At the PBEsol level, Mo5TaTiW (space group P4_2/mmc) shows an average volume per atom of 15.6 Å³/atom.
At the HSE12s level, Mo3Nb(110) (space group Fm-3m) (11.2 Å film) shows a vacuum work function of 4.49 eV.
At the PBEsol level, AgCuSnTe3(010) (space group P2_1/m) (8.6 Å film) shows a surface energy of 0.38 J/m².
According to HSEsol, Cs5CuSb2(11-20) (space group R-3m) (9.5 Å film) has an ionization potential (IP) of 2.25 eV.
According to HSE06, a Cu_Mg center (site 1 of 5) in BiIn3Mg12 (space group P4/mmm) (1 in 24) (remark: doubtful) has an average DOS within approximately ±0.4 eV of the Fermi level of 0.330 states/eV per atom.
According to HSE06, MoTe8TiW2 (space group P3m1) (remark: doubtful: the average over energy may be far from the value at the Fermi level itself, and can even change the other way) has an average DOS within approximately ±0.4 eV of the Fermi level of 0.118 states/eV per atom.
According to HISS, a W_Nb center (16-fold site) in Be3Nb (space group R-3m) (1 in 12) (remark: doubtful: the average over energy may be far from the value at the Fermi level itself, and can even change the other way) has an average DOS within approximately ±0.4 eV of the Fermi level of 0.205 states/eV per atom.
At the optB88-vdW level, a Bi_Pt center (next to 1 S, 2 Se and 3 Te) in Pt2S2SeTe (space group Cm) (1 in 12) (remark: doubtful: it includes the strain energy of another functional's geometry) shows a ΔE_sub of 1.31 eV.
At the HSE06 level, Nb substituting for Hf (6-fold site) in Hf2Ir (space group Fd-3m) (1 in 16) shows an average DOS within approximately ±0.4 eV of the Fermi level of 0.635 states/eV per atom.
At the HSE06 level, Ti substituting for V (site 3 of 3) in HfV3In2C2 (space group P3m1) (1 in 12) shows a ΔE_sub of -0.86 eV.
At the r2SCAN level, Br6K3La (space group R-3) shows an a-axis lattice constant of 8.311 Å and a c-axis lattice parameter of 20.52 Å.
According to r2SCAN+SOC, L12 Pd3Y(111) (space group Pm-3m) (7.0 Å film) has a surface energy of 1.51 J/m².
According to PBEsol, a neutral Co vacancy (next to 4 Co, 6 Cu and 2 Ni) in Co3NiCu4 (space group Amm2) (32-atom cell, from the pure elements) has a ΔEf of 1.39 eV.
According to HSE06, Br5ClN2Y4 (space group Cm) has a computed electronic band gap of 2.95 eV.
According to r2SCAN, a Si_P center in chalcopyrite cadmium germanium phosphide (1 in 16) has an a-axis lattice constant of 5.772 Å, a c-axis lattice parameter of 10.85 Å, an avg. dopant–NN distance (4 neighbors) of 2.490 Å and a volume change per atom of 0.558 %.
According to PBEsol, Co8MoNb3 (space group P3m1) has a bulk modulus K of 254 GPa.